Computed values

Crystal	Space group	Case	Functional	N(E) within ~0.2 eV of E_F [states/eV per atom]
CaBa	P4/nmm, No. 129	(101) facet, 8.3 Å thick layer	DFT-r2SCAN	1.534
Pt2CuZn	R-3m	(11-20) surface, 8.3 Å film	DFT-r2SCAN	0.496
MoVSi	-	(10-10) surface slab, slab thickness of about 12 Å, indexed in the ordered cell, V atoms nearest the surface replaced with Nb	DFT-PBEsol	0.753
LaSrTeSe	R3m, No. 160	(11-20) facet, 11.0 Å thick layer	DFT-r2SCAN	0.511